First-principles data

When the reaction Sn-O-H* + SiH(NMe2)3 → Sn-O-SiH(NMe2)2* + HNMe2 (next cycle's ligand exchange; following O-H* + SnCl4 → O-SnCl3* + HCl and then O-SnCl3* + H2O → O-SnCl2(OH)* + HCl and then O-SnCl2(OH)* + H2O → O-SnCl(OH)2* + HCl and then O-SnCl(OH)2* + H2O → O-Sn(OH)3* + HCl; the grafted Sn is bonded to one O and one OH of the surface) on α-cristobalite SiO2(101) with 4.9 single silanols per nm² (1.63 nm² cell) is calculated with transition-state theory on HSE06-D3(BJ)//r2SCAN+rVV10 with a ωB97M-V cluster correction (remark: r2SCAN+rVV10 missed its lab check on barriers; a lower path may exist; the barrier may be largely the molecule's release from another site; the starting surface has a lower form), the log10 of the rate constant of crossing the barrier in s⁻¹ (from the adsorbed state, 100 °C) is 6.5, the log10 of the rate constant of crossing the barrier in s⁻¹ (from the adsorbed state, 200 °C) is 7.9, the log10 of the rate constant of crossing the barrier in s⁻¹ (from the adsorbed state, 300 °C) is 8.8 and the log10 of the rate constant of crossing the barrier in s⁻¹ (from the adsorbed state, 400 °C) is 9.4.